Calculated properties

alpha-quartz O2Si, C-N pair (C_Si–N_O), charge 0, spin 1/2, about C1 symmetry, nucleus: O with 1 C at 1.39 Å and 1 Si at 1.64 Å, 2.29 Å from the atom with the most spin / r2SCAN on HSE06 geometries (remark: in a test radical the isotropic part was over 25% off the all-electron value) / ¹⁷O isotropic hyperfine coupling constant: -3.23 MHz / axial component of the ¹⁷O hyperfine tensor, (A∥ − A_iso)/2: -7.44 MHz
single molybdenum adatom on Cu(111) whose surface layer is a quarter Ti / DFT (PBEsol) (remark: the same calculation in r2SCAN+rVV10 missed its lab check on metal adatoms; the added element's arrangement is assumed) / adsorption energy referenced to the isolated gas-phase atom (negative if bound): -3.789 eV
the aqueous equilibrium [Pt(OH)2(H2O)2] ⇌ [Pt(OH)3(H2O)]⁻ + H⁺ / LC-ωPBE-D3(BJ)/SMD//B3LYP-D4 with no outer waters and a literature proton hydration energy (remark: the same calculation in ωB97M-V/SMD missed its lab check; the method's mean absolute error on like measurements is 4.1 log units) / acid dissociation exponent at 25 °C: 10.3
amorphous Si3N4 with 4.3 NH2 and 4.3 NH per nm², reaction NH2* + Si(OH)(OtBu)3 → C12H27O4Si* + NH3 (Si(OH)(OtBu)3 = tris(tert-butoxy)(hydroxy)silane), 1.16 nm² cell / rev-vdW-DF2//r2SCAN+rVV10 (remark: not checked against measurements; its edge-sharing tetrahedra may be unusually reactive; one patch of a glass that a learned potential made; the gaseous product is hardly bound there; the slab has a lower form) / energy of the adsorbed products relative to the separated reactants: -1.31 eV
amorphous InGaZnO4 with 6.9×10¹⁴ OH/cm², tricarbonyl(trimethylenemethane)ruthenium adsorbed on a full inhibitor layer of (dimethylamino)trimethylsilane (bound by SiMe3(NMe2) + H* → SiC3H9* + C2H7N; 3.4 per nm²), less one molecule per cell,, 1.16 nm² surface unit cell / transition-state theory on HSE06-D3(BJ)//r2SCAN+rVV10 (remark: not checked against measurements; one patch of a glass that a learned potential made; the slab has a lower form; with estimated vibrations) / Arrhenius Ea for molecular desorption at 250 °C: 0.49 eV / log10 of the first-order rate constant for molecular desorption in s⁻¹ at 150 °C: 11.6 / log10 of the first-order rate constant for molecular desorption in s⁻¹ at 250 °C: 12.8
wurtzite AlN with Zn on 25% of the cation sites and Sn on 25% of the cation sites, stress-free, one quasi-random Al24Zn12Sn12N48 cell, single domain / hybrid DFT (HSE06) (remark: not checked against measurements) / stiffness tensor element c11: 309 GPa / stiffness tensor element c12: 122 GPa / stiffness tensor element c13: 98 GPa / stiffness tensor element c33: 317 GPa / stiffness tensor element c44: 85 GPa
the gas-phase dissociative electron attachment e⁻ + 1,2,4,5-C6H2F4 → C6H2F3 (SMILES Fc1[c]cc(F)c(F)c1) + F⁻, parent molecule: 1,2,4,5-tetrafluorobenzene / ωB97M-V//ωB97X-D3(BJ) (remark: not checked against measurements) / thermochemical onset at 0 K: 2.07 eV
amorphous InGaZnO_x (In/Ga/Zn molar ratio 2/1/2), O atom (bonded to 2 In and 1 Zn; 3.00 Å from the defect) at an O vacancy (charge +2; the missing O was bonded to 1 In, 1 Ga and 1 Zn; nearest metals Zn at 2.3 Å, Ga at 2.7 Å, In at 3.0 Å, In at 3.1 Å and Ga at 3.4 Å) / DFT (r2SCAN) (remark: not checked against measurements; a learned potential made the glass; without the cell's charged background, about 0.2 eV higher per unit of positive charge; with the core hole its sign may differ) / initial-state chemical shift of the O 1s binding energy from its mean in the defect-free film: -0.21 eV / initial-state chemical shift of the O 1s XPS binding energy from the same atom's defect-free value: 0.21 eV
aqueous [AgI2(H2O)]⁻, trigonal planar, singlet / ωB97M-V/SMD//B3LYP-D4 with 12 explicit outer waters / total intrinsic atomic orbital (IAO) charge on the outer waters: -0.14 e
the gas-phase reaction Nb(SiH3)F4 → NbF4 + SiH3 / a collision-limit estimate on ωB97M(2)//PBE0-D3(BJ) (remark: not checked against measurements) / log10 k∞ (s⁻¹), upper bound, 200 °C: -2.1 / log10 k∞ (s⁻¹), upper bound, 300 °C: 1.3 / log10 k∞ (s⁻¹), upper bound, 400 °C: 3.7
Mo (Im-3m, no. 229), free-standing 1.1 nm thick (100) film, slab of 7 atomic layers, ordered H adlayer (10.1 atoms/nm²) on the top surface, 300 K, transport along [001] / DFT (r2SCAN) (remark: not checked against measurements) / Sharvin conductance per unit width with EF shifted by -0.2 eV: 11.2 G₀/nm / Sharvin conductance per unit width with EF shifted by -0.1 eV: 11.6 G₀/nm / Sharvin conductance per unit width with EF shifted by +0.1 eV: 13.0 G₀/nm / Sharvin conductance per unit width with EF shifted by +0.2 eV: 12.9 G₀/nm
SiO2 on Si0.75Ge0.25(110) strained to Si, O vacancy (charge 0; 0.9 Å into the amorphous SiO2 from the interface; nearest its centre are Si at 1.4 Å, Si at 1.4 Å and O at 2.4 Å) in a stack / PBEsol on HSE06 geometries (remark: atoms' shifts narrowly missed their lab check; one small model of the interface) / initial-state Si 2p core-level shift (CLS) in binding energy due to the defect for a single atom at 3.3 Å from its centre (lower in value of 2 inequivalent sites there): 0.09 eV / initial-state ΔBE(Si 2p) due to the defect (single atom, higher ΔBE of 2 site types 3.3 Å from defect center): 0.24 eV / initial-state shift in the 1s binding energy of one oxygen atom caused by the defect centered 3.5 Å away: 0.02 eV / defect-induced initial-state O 1s binding-energy shift averaged over 2 atoms 3.7 Å from the defect center: 0.01 eV / defect-induced initial-state O 1s binding-energy shift averaged over 2 atoms 3.8 Å from the defect center: 0.01 eV / initial-state shift in the 1s binding energy of one oxygen atom caused by the defect centered 3.9 Å away: 0.01 eV
polar orthorhombic (Pca21) ZrO2 with Sc on 6.25% of the cation sites and compensating vacancies on 1.56% of the O sites, Zr30Sc2O63 SQS (one configuration), (001) film strained biaxially by +1%, collective polarization reversal, o-t-o path / HSE06 on r2SCAN+rVV10 geometries / calculated energy gap (at the transition state): 5.37 eV
PtY2 (Pnma, no. 62), r²SCAN geometry, b < a < c setting / LAK / ballistic conductance per unit area across the (111) plane: 0.373 ×10¹⁵ S/m²
4H-CSi, Be dopant on a Si site, 4H polytype, Si(h) site, q = -2, no phonon-carrier scattering, defect concentration 1×10²⁰ cm⁻³ / PBEsol (partly with r2SCAN force constants) + T-matrix and Boltzmann transport (remark: the same calculation in r2SCAN missed its lab check on dopants that give free carriers; the change in the bonds probably reaches beyond the atoms calculated) / average phonon-defect scattering rate at 2 THz due to the mass difference only: 0.036 ns⁻¹ / average phonon-defect scattering rate at 3 THz due to the mass difference only: 0.18 ns⁻¹ / average phonon-defect scattering rate at 4 THz due to the mass difference only: 0.57 ns⁻¹ / average phonon-defect scattering rate at 6 THz due to the mass difference only: 3.0 ns⁻¹ / average phonon-defect scattering rate at 8 THz due to the mass difference only: 12 ns⁻¹ / average phonon-defect scattering rate at 12 THz due to the mass difference only: 74 ns⁻¹
aqueous Si-O scission with F⁻ as the etching species (Si(OSiH3)3-OSiH3 cluster for SiO2), with 3 extra explicit water molecules and 1 M etchant, via an associative route / ωB97M-V/C-PCM//B3LYP-D4 (remark: this method missed its lab check) / relative Gibbs energy of the pre-reactive complex (25 °C, separated reactants as zero): 50.3 kJ/mol / ΔG of the adduct intermediate with respect to the separate reactants at 25 °C: 27.4 kJ/mol / ΔG of TS2 vs. separated reactants (Si–O cleavage, 25 °C): 79.2 kJ/mol / product-complex free energy at 25 °C, referenced to the free reactants: 33.3 kJ/mol
Si, W at a substitutional site, neutral defect with 2 unpaired electrons, concentration 1 × 10²⁰ cm⁻³ / PBEsol (partly with r2SCAN force constants) + T-matrix and Boltzmann transport (remark: the same calculation in r2SCAN missed its lab check; leaves out scattering by the defect's spin or reorientation; from a small supercell, whose images affect the defect strongly) / lattice thermal conductivity at 300 K with a boundary scattering length of 20 nm: 10.9 W/m·K / lattice thermal conductivity at 300 K with a boundary scattering length of 100 nm: 19.0 W/m·K / lattice thermal conductivity at 300 K with a boundary scattering length of 1000 nm: 26.6 W/m·K
S-site I in free-standing 2H-MoS2 single layer / dielectric-dependent range-separated hybrid r2SCAN (remark: a further charge may be stable) / most stable charge state for EF at midgap: 1 e / most positive stable charge state: 1 e / lowest stable charge state: -1 e
BN (F-43m, no. 216), Si-vacancy pair (Si_B–Vac_N), charge -2, atom: N with 3 B at 1.52 to 1.53 Å and 1 Si at 2.04 Å, 2.0 Å from the defect / HSE06 ΔSCF on r2SCAN geometries (remark: such values missed their lab check) / N 1s BE shift vs. pristine crystal: -2.42 eV
Ru (P63/mmc, no. 194), Os on Ru's site at the coherent twin boundary on (10-12) / RPBE on r2SCAN geometries (remark: not checked against measurements) / E_seg at the tighter in-plane site of the fault, negative for binding: 0.004 eV
gaseous ZnBrI, name: bromoiodozinc / B2GP-PLYP-D3(BJ)//ωB97X-D3(BJ) / vertical IP: 9.95 eV
a-InZnO (In:Zn = 2:1), O atom (neighbours In at 2.05 Å (which has 4 O), In at 2.07 Å (4 O), In at 2.14 Å (6 O); 2.45 Å from the defect) at an O vacancy holding one H (charge +1; as H on metal; the missing O was bonded to 2 In and 2 Zn; nearest metals In at 2.1 Å, Zn at 2.2 Å, Zn at 2.6 Å, In at 2.6 Å and Zn at 3.3 Å) / LAK ΔSCF on r2SCAN geometries (remark: not checked against measurements; a learned potential made the glass; without the cell's charged background, about 0.2 eV higher per unit of positive charge) / ΔEB(O 1s) with respect to the pristine-film O average: 0.33 eV
amorphous In-Ga-Zn oxide (In:Ga:Zn = 2:1:1), O atom (bonded to 2 In and 1 Zn at 1.92 to 2.11 Å), defect-free, quenched sample 4 / DFT (r2SCAN) (remark: such values missed their lab check; a learned potential made the glass) / ¹⁷O quadrupole coupling constant (C_Q): 4.04 MHz / η (EFG): 0.80
gas-phase proton-transfer reaction SiF4 + HCl → SiClF3 + HF / transition-state theory with Eckart tunneling on PW6B95-D3(BJ)//ωB97X-D3(BJ) (remark: the same calculation in ωB97M-V missed its lab check on rates) / log10 rate constant (cm3 molecule-1 s-1, 100 °C, high-P limit): -34.2 / log10 rate constant (cm3 molecule-1 s-1, 200 °C, high-P limit): -29.6 / log10 rate constant (cm3 molecule-1 s-1, 300 °C, high-P limit): -26.6 / log10 rate constant (cm3 molecule-1 s-1, 400 °C, high-P limit): -24.4